DFT results

## bare Mo(110) versus amorphous Si3N4 with 4.3 NH2 and 4.3 NH per nm², initial uptake of bis(tert-butylimido)bis(dimethylamido)molybdenum after the inhibitor pyridine (100 Pa; a layer with a one-molecule gap in each cell wherever it stays), precursor at 10 Pa
transition-state theory on optB88-vdW//r2SCAN+rVV10 (no better than guessing on published processes) results
remark: r2SCAN+rVV10 missed its lab check on sticking probabilities; first steps on ideal surfaces, not a film's selectivity; one patch of a glass that a learned potential made; the limits are for a further step that takes 1 s or no time; the slab has a lower form; this approach missed its lab check on selectivity; uptake on Mo(110) is rough
lower bound on log10(r_uptake on Mo(110) / r_uptake on Si₃N₄) at 150 °C: -21.8
lower bound on log10(r_uptake on Mo(110) / r_uptake on Si₃N₄) at 250 °C: -17.9
lower bound on log10(r_uptake on Mo(110) / r_uptake on Si₃N₄) at 350 °C: -16.4
log10(uptake rate on Mo(110) / uptake rate on Si₃N₄) at 150 °C, upper limit: -20.6
log10(uptake rate on Mo(110) / uptake rate on Si₃N₄) at 250 °C, upper limit: -16.8
log10(uptake rate on Mo(110) / uptake rate on Si₃N₄) at 350 °C, upper limit: -14.2